{"formula": "IrRhGe4", "sg": "I41/amd", "case": "(110) surface, 8.3 Å film", "xc": "DFT (PBEsol)", "electronic density of states near the Fermi level (within about 0.2 eV) [states/eV per atom]": 0.546}